At the r2SCAN meta-GGA level, Ga₇BIn₄P₈As₄ [Fmm2] shows an average nearest-neighbor distance around B (CN = 4) of 2.113 angstrom.